Calculated properties

According to HSE, indium disilicate (In2Si2O7) (C2/m) has a computed direct gap Eg^dir of 4.82 eV, a mass per unit volume of 5.01 g/cm³ and an energy above the convex hull of competing phases of -12 meV per atom. In the lab, In2Si2O7 (C2/m) shows a density of 5112 kg/m³.